Within DFT-HSE06, W(Ga) in gallium nitride (GaN) (remark: further charges may be stable) is found to have a zero-phonon transition energy for electron capture by the q = +3 defect of 1.76 eV, a dFC (electron capture, initial charge state +3) of 0.59 eV, a ⟨ħω⟩ (e⁻ capture, initial q = +3) of 92 meV, a lower limit of the Huang-Rhys parameter for electron capture at q = +3 of 6.4, a classical CC-diagram barrier to nonradiative electron trapping by a defect of charge +3 of 0.58 eV and a PL peak position for radiative electron capture by the +3 charge state of 1.17 eV.

Within DFT-r2SCAN, a self-trapped electron in monoclinic Ga2S3 (Cc) (remark: no self-trapped carrier was found) is found to have an EST of 0.00 eV.

Within DFT-HSE06, the (10-11) surface of SrIr2O6 (P-31m) (ending in 2 O over Ir, from the bulk band edges) is found to have a VBM depth below vacuum of 6.3 eV.

Within r²SCAN with HSE06 band edges, V(S) in Al4C2SSe (I-4) (Δμ at the growth limit of lowest defect ΔHf) (remark: further charges may be stable) is found to have a formation energy (charge +2, Fermi level at VBM) of -0.87 eV, a formation energy (charge +1, Fermi level at VBM) of 0.60 eV and a formation energy (charge 0, Fermi level at VBM) of 2.30 eV.

V(F) in yttrium fluoride (YF3) (P-3c1) (Wyckoff position 12g (0.07, 0.37, 0.92)) was studied in r²SCAN with HSE06 band edges (remark: further charges may be stable), where its number of unpaired electrons in the +1 charge state equals 0.00, its number of unpaired electrons in the 0 charge state equals 1 and its number of unpaired electrons in the -1 charge state equals 0.00.

Sn(Te) in O6SnSrTe (P312) was studied in DD-RSH-CAM, where its (-/2-) double acceptor level above the valence band equals 3.88 eV and its (-/2-) double acceptor level below the conduction band equals 2.76 eV.

Within r²SCAN+rVV10, a substitutionally disordered alloy of AgGa(Te1−xSx)2 (x = 0.25) (I-42d) is found to have an atomic volume of 28 Å³/atom.

The Bi(Si)–Cl(i) pair in Si was studied in DFT-HSE06 (remark: Bi_Si–Cl_i(+2) is lower with its parts further apart), where its metastable (2+/+) double donor level above the valence band equals 0.70 eV and its metastable (2+/+) double donor level below the conduction band equals 0.45 eV.

Within DFT-r2SCAN, neutral V(Pd) in intermetallic BaPd (Cmcm) (Pd-rich) is found to have a formation energy without structural relaxation of 1.16 eV.

Within DFT-r2SCAN, La(Hf) in o-HfO2 (Pca21) (remark: the host may rearrange around La_Hf(+1)) is found to have a (+/0) donor level above the valence band of 0.00 eV.

The (001) facet of magnesium mercury cadmium telluride (MgHg2Cd2Te5) (I-4m2) (top layer a half-occupied layer of Hg, then Te and Cd, from the bulk band edges) was studied in DFT-HSE06, where its conduction band minimum below the vacuum level equals 4.3 eV.

Within DFT-HSE06, V(O) in double perovskite Ba2InO6Ta (remark: further charges may be stable) is found to have a (-/2-) double acceptor level above the valence band of 5.31 eV and a (-/2-) double acceptor level below the conduction band of 0.57 eV.

Within DFT-r2SCAN, the F3Mg3N (210) surface (Pm-3m) (top layer a half-occupied layer of MgF2, then Mg2NF) is found to have a Δz of surface Mg (positive away from the slab center) of 0.40 Å.

Sc on Al's site next to Si on Al's site in wurtzite AlN (P63mc) was studied in PBE0, where its binding energy (isolated defects minus complex) for Sc(Al)^× + Si(Al)^• → (Sc(Al)–Si(Al))^• equals 0.09 eV and its binding energy (isolated defects minus complex) for Sc(Al)^× + Si(Al)′ → (Sc(Al)–Si(Al))′ equals 0.73 eV.

The (110) surface of rock-salt LaSe (Fm-3m) (ending in half a plane of LaSe over LaSe) was studied in r²SCAN+rVV10, where its isotropic part of the surface stress tensor (positive for tension) equals 0.8 N/m.

N(O) in lead titanium oxide (Pb2Ti3O8) (C2/m) (most favourable growth environment for this defect, position 4i, (x, y, z) = (0.09, 0, 0.4)) was studied in r²SCAN+rVV10 with HSE06 band edges (remark: further charges may be stable), where its energy of defect formation with the Fermi level at the gap centre equals 1.86 eV.

Electron self-trapping in IMoO6Rb (Pna21) was studied in DFT-r2SCAN, where its EST equals 0.61 eV, its level depth from the CBM (E_CBM − E) equals 1.34 eV, its lattice distortion energy equals 0.73 eV and its hopping activation energy Ea equals 0.06 eV.

Within DFT-r2SCAN, the (101) surface of Ba2Pt2Ag (Immm) (ending in half a plane of Ag over Ba) is found to have a surface formation energy of 0.7 J/m2.

Within DFT-r2SCAN, the (0001) facet of zinc tantalum oxide (Zn4Ta2O9) (P-3c1) (top layer Zn, then 3 O) is found to have an isotropic part of the surface stress tensor (positive for tension) of -2.6 N/m.

Within r²SCAN+rVV10, HfP2S6 (R3) is found to have an atomic volume of 23 Å³/atom.

The (112) surface of AgBiCu2F8 (I422) (ending in F over F, F, F and AgBiCu2) was studied in DFT-r2SCAN, where its m_loc of the uppermost Cu sites equals 0.74 μ_B.

Ge(i) in GeO8Zr3 (I-42m) (Δμ at the growth limit of lowest defect ΔHf) was studied in r²SCAN with HSE06 band edges (remark: further charges may be stable), where its formation energy (charge -2, Fermi level at VBM) equals 15.50 eV, its formation energy (charge -3, Fermi level at VBM) equals 20.63 eV and its formation energy (charge -4, Fermi level at VBM) equals 25.57 eV.

Within r²SCAN with HSE06 band edges, Ni(Ag) in AgBaFS (P4/nmm) (remark: further charges may be stable) is found to have a number of unpaired electrons in the +2 charge state of 3, a number of unpaired electrons in the +1 charge state of 2, a number of unpaired electrons in the 0 charge state of 1 and a number of unpaired electrons in the -1 charge state of 0.00.

Within r²SCAN+rVV10, the (001) surface of CaB2O(OH)6·2H2O (P-1) (ending in H over OH) is found to have a surface formation energy of 0.5 J/m2.

Within DFT-r2SCAN, the LiO4SiY (001) surface (P21/c) (top layer O, then O and Li) is found to have a theoretical surface band gap of 4.07 eV.

Within DFT-r2SCAN, the (100) facet of zirconium oxide (Zr6O11) (Pmm2) (top layer Zr2O4 (out of Zr3O6), then Zr3O5, from the bulk band edges) is found to have a VBM depth below vacuum of 3.0 eV.

Within r²SCAN+rVV10, the (100) facet of tin selenide (Sn5Se7) (C2/m) (top layer Se (out of SnSe), then Sn and Se) is found to have a work function Φ of 5.3 eV.

The (100) surface of KSb4F13 (I-4) (ending in F over Sb, F, F, F, F and F) was studied in DFT-r2SCAN, where its unoccupied surface-state position below the conduction band edge equals 0.34 eV and its isotropic part of the surface stress tensor (positive for tension) equals 0.1 N/m.

Within r²SCAN with HSE06 band edges, H(i) in kesterite BeCu2Se4Sn is found to have a zero-phonon line (ZPL) for hole capture at q = -1 of 0.83 eV, a Franck–Condon shift for hole capture at charge -1 of 0.15 eV, a mean phonon energy ħω for hole capture at q = -1 of 22 meV, a lower bound on the Huang–Rhys factor S for hole capture in charge state -1 of 6.9, a crossing-point barrier for nonradiative multiphonon hole capture by the center in charge state -1 of 0.74 eV and a peak photon energy emitted if hole capture by the -1 charge state is radiative of 0.68 eV.

Within r²SCAN+rVV10 with HSE06 band edges, S(Cd) in cadmium sulfide (CdS) (P63mc) (2b position, fractional coordinates 1/3, 2/3, 0.17) is found to have an emission bandwidth at 300 K for electron capture by a center of charge +1 of 0.41 eV.

The (311) facet of gadolinium zinc oxide (Gd2ZnO4) (C2/m) (top layer Gd2ZnO, then 3 O, from the bulk band edges) was studied in DFT-r2SCAN, where its conduction band minimum below the vacuum level equals 1.6 eV.

The O(N)–O(N) pair in beta-N4Si3 (P63/m) was studied in DFT-HSE06 (remark: some electrons of O_N–O_N(-3) may be the host's own), where its total magnetisation (charge state -3) equals 1 μ_B.